{"compound": "SeF6", "space_group": "No. 229", "system": "pressure: 6 GPa", "method": "vdW-DF", "effective mass of electrons [mₑ]": 0.66}
{"compound": "C4H5N3Te", "space_group": "No. 2", "method": "DFT-LDA", "remark": "doubtful", "effective mass of electrons [mₑ]": 1.77}
{"compound": "AlGaSe2", "space_group": "No. 8", "method": "HSE06+D3", "remark": "doubtful", "effective mass of electrons [mₑ]": 0.45}
{"compound": "C22H12N2O2S", "space_group": "No. 2", "system": "pressure: 2 GPa", "method": "r2SCAN+D3(BJ)", "remark": "doubtful", "effective mass of electrons [mₑ]": 3.80}
{"compound": "AgCuAl2S4", "space_group": "I-42m", "system": "at 5 GPa", "method": "HSE06 hybrid DFT", "effective mass of electrons [mₑ]": 0.26}
{"compound": "Sn6H16O4P2", "space_group": "P-1", "method": "r2SCAN meta-GGA", "effective mass of electrons [mₑ]": 0.57}
{"compound": "Ba4SbI5", "space_group": "No. 71", "system": "at the lattice parameters of Ba4AsI5", "method": "r2SCAN meta-GGA", "effective mass of electrons [mₑ]": 0.44}
{"compound": "Mg2In2O5", "space_group": "No. 194", "method": "TASK", "effective mass of electrons [mₑ]": 0.34}